Computed values

Q: What does PBE+D3(BJ) give for Br1 Cl1 N2 Ti2 (space group #25) (remark: doubtful)?
A: The hole effective mass mh* harmonically averaged over directions is 0.292 m_0.

Q: What does PBEsol+D3(BJ) give for a freestanding sheet of β-GaSe (layer count 3)?
A: The cleavage energy is 0.5 J/m^2.